We ran DFT (r2SCAN) on the (110) surface of L12 ScPt3 in Pm-3m and found that its surface energy is 2.15 J/m^2.

We ran DFT (LDA) on the (100) surface of Hf4TaN4 in I4/m and found that its surface energy is 2.75 J/m^2.

We ran DFT (r2SCAN) on the (331) surface of NaCu6O8 in Fm-3m and found that its surface energy is 0.83 J/m^2.

We ran DFT (r2SCAN) on the (0001) facet of GaFe₆ in R3̄m, #166 and found that its surface energy is 2.24 J/m^2.

When the (0001) facet of Sn₂AgNi in P3̄m1, #164 (spin polarization neglected) is calculated with DFT (r2SCAN), the surface energy is 1.05 J/m^2.

We ran DFT (r2SCAN) on the (101) surface of Ag16Zn8Si8Se31S in P1 and found that its surface energy is 0.32 J/m^2.

When the (001) facet of B₁₆As₈P₇N in I4̄, #82 is calculated with DFT (r2SCAN), the surface energy is 1.69 J/m^2.

When the (112̄0) facet of Ga₂Co₅Sm₂ in R3̄m, #166 is calculated with DFT (r2SCAN), the surface energy is 1.61 J/m^2.

We ran DFT (r2SCAN) on the (101̄2) facet of ReUB₃ in P6₃/mmc, #194 and found that its surface energy is 2.95 J/m^2.

When the (011) surface of Ba17CdCr12S36 in P1 is calculated with DFT (r2SCAN) (remark: may be polar), the surface energy is 0.65 J/m^2.

We ran r2SCAN+rVV10 on the (101̄3) facet of Nb₄Sr₅O₁₅ in P3̄m1, #164 and found that its surface energy is 1.24 J/m^2.

We ran DFT (r2SCAN) on the (001) facet of In₃AsS₂ in Pmma, #51 and found that its surface energy is 0.48 J/m^2.

When the (210) facet of AlW₃ in Pm3̄n, #223 is calculated with DFT (r2SCAN), the surface energy is 3.22 J/m^2.

We ran r2SCAN+U+rVV10 on the (101) facet of WFeLaCaO₆ in P1, #1 (remark: may be polar) and found that its surface energy is 1.40 J/m^2.

We ran DFT (LDA) on the (130) facet of InZr₃N in Cmcm, #63 and found that its surface energy is 1.87 J/m^2.

We ran DFT (r2SCAN) on the (213̄1) facet of GaMgLa in P6̄2m, #189 and found that its surface energy is 1.05 J/m^2.

We ran DFT (r2SCAN) on the (112̄0) facet of AlNiHf in P6̄2m, #189 (spin polarization neglected) and found that its surface energy is 2.23 J/m^2.

When the (101̄0) facet of Pt₃NaB in P6/mmm, #191 is calculated with DFT (PBEsol), the surface energy is 1.63 J/m^2.

We ran DFT (r2SCAN) on the (101̄0) facet of PbAgEr in P6̄2m, #189 and found that its surface energy is 1.09 J/m^2.

We ran DFT (r2SCAN) on the (103) facet of AgGe₁₅Te₈Se₈ in P1, #1 and found that its surface energy is 0.24 J/m^2.

We ran DFT (r2SCAN) on the (321) facet of Sn₂Ag₃Ge₃P₆ in I4̄3m, #217 (remark: perhaps lowered by a distortion) and found that its surface energy is 0.87 J/m^2.

When the (202̄1) facet of GaZr₄C₂ in P6₃/mmc, #194 is calculated with DFT (r2SCAN), the surface energy is 1.94 J/m^2.

When the (132) facet of Cd₂MgSe₃ in Imm2, #44 is calculated with DFT (r2SCAN), the surface energy is 0.43 J/m^2.

When the (112̄6) facet of TaLiTeO₆ in R3, #146 is calculated with DFT (PBEsol), the surface energy is 1.29 J/m^2.

We ran DFT (r2SCAN) on the (001) facet of MnGa₇B₈F₃₂ in P1, #1 (remark: perhaps lowered by a distortion) and found that its surface energy is 0.13 J/m^2.

When the (202̄1) facet of zirconium tin carbide MAX phase is calculated with DFT (r2SCAN), the surface energy is 1.71 J/m^2.

We ran DFT (r2SCAN) on the (21̄1̄1) facet of Ni₂₅Si₉ in P3̄, #147 (spin polarization neglected) and found that its surface energy is 2.23 J/m^2.

We ran DFT (r2SCAN) on the (100) facet of IrTiZr in Imma, #74 and found that its surface energy is 2.34 J/m^2.

We ran DFT (r2SCAN) on the (112̄3) facet of Cr₃Ti₂Si in P6₃/mmc, #194 (spin polarization neglected) and found that its surface energy is 2.85 J/m^2.

When the (100) facet of Be₇ZnMg₈Te₁₆ in I4̄, #82 is calculated with DFT (r2SCAN), the surface energy is 0.38 J/m^2.

We ran r2SCAN+rVV10 on the (105) facet of Pd₂BaSb₂ in I4/mmm, #139 and found that its surface energy is 0.79 J/m^2.

We ran DFT (r2SCAN) on the (101) facet of Al₂IrMn in P4/mmm, #123 and found that its surface energy is 1.98 J/m^2.